DFT results

niobium nitride (Nb4N3) (No. 139), solute Li atoms, Δμi ≤ 0 and vacancy E_f ≥ 0 as the only bounds on the rich limits, no limits from other compounds
functional: DFT-r2SCAN
remark: this method missed its lab check
equilibrium activation energy of diffusion by Nb vacancies, from its most stable site (Nb-rich): 5.20 eV
equilibrium activation energy of diffusion by Nb vacancies, from its most stable site (N-rich): 3.57 eV